Task: estimate the r2SCAN+U result for Bi12VO20 (I23).
Answer: nearest neighbours (V–O) 1.73 Å and nearest neighbours (Bi–O) 2.11 Å

Q: What does r2SCAN+rVV10 with HSE06 band edges give for S vacancy in Pd3P2S8 (P-3m1) (site 2d at 1/3 2/3 0.6, in the growth that favours it most)?
A: The formation energy with Fermi level at valence band top (charge 0) is 0.87 eV and the formation energy with Fermi level at valence band top (charge -1) is 3.70 eV.

Task: estimate the r2SCAN+rVV10 on a learned potential's paths result for Ba diffusion via vacancies in BaTe<sub>2</sub> (I4/mcm) (ion charge: 2, path: the easiest).
Answer: migration barrier 0.91 eV

Task: estimate the r2SCAN with HSE06 band edges result for Cs3B6H12Se4Br (P63mc) (remark: only lower bounds).
Answer: p type limit above valence band 1.09 eV and n type limit below conduction band 2.99 eV

Q: What does DFT-r2SCAN give for the (010) face of Ga<sub>3</sub>Zr<sub>2</sub> (Fdd2) (terminated by half a layer of Ga, with Zr beneath)?
A: The tensile surface stress averaged over directions is 1.8 N/m.

Task: estimate the DFT-r2SCAN result for the (20-1) face of Nb<sub>4</sub>Pt<sub>3</sub>Rh (C2/m) (terminated by half a layer of Pt, with Nb, Pt, Nb and Rh beneath).
Answer: tensile surface stress averaged over directions 0.8 N/m

Task: estimate the r2SCAN+rVV10 result for a self-trapped hole in Ge<sub>2</sub>S<sub>3</sub> (Pnma) (remark: no self-trapped carrier was found).
Answer: trapping energy 0.00 eV

Task: estimate the DFT-r2SCAN result for the (10-1) face of K<sub>3</sub>NdO<sub>8</sub>V<sub>2</sub> (P2<sub>1</sub>/m) (KO<sub>3</sub>-terminated, with KV beneath, from the bulk band edges) (remark: 4f levels left out).
Answer: electron affinity 1.84 eV

Task: estimate the DFT-r2SCAN result for Ni and V on each other's sites in NiSiV (Pnma) (charge: 0).
Answer: energy to exchange two nearby atoms 1.86 eV

Task: estimate the DFT-HSE06 result for the (01-1) face of Sm(NH<sub>2</sub>SO<sub>3</sub>)<sub>3</sub>·2H<sub>2</sub>O (P-1) (terminated by O (out of HO), with H, H (out of HO) and O beneath, from the bulk band edges) (remark: 4f levels left out).
Answer: electron affinity 1.42 eV

Q: What does DFT-HSE06 give for Mg on Al's site next to Zn on Al's site in α-Al2O3 (R-3c)?
A: The transition level above valence band (+1/0) is 0.40 eV, the transition level below conduction band (+1/0) is 7.71 eV, the transition level above valence band (0/-1) is 0.93 eV, the transition level below conduction band (0/-1) is 7.18 eV, the transition level above valence band (-1/-2) is 1.65 eV and the transition level below conduction band (-1/-2) is 6.46 eV.

Task: estimate the DFT-HSE06 result for a missing O atom (Va<sub>O</sub>) in Ag<sub>2</sub>BaMgO<sub>8</sub>V<sub>2</sub> (P-3) (site 6g at 0.09 0.33 0.68).
Answer: transition level above valence band (+2/+1) 2.13 eV, transition level below conduction band (+2/+1) 2.29 eV, transition level above valence band (+1/0) 2.63 eV, transition level below conduction band (+1/0) 1.80 eV, transition level above valence band (0/-1) 3.27 eV and transition level below conduction band (0/-1) 1.15 eV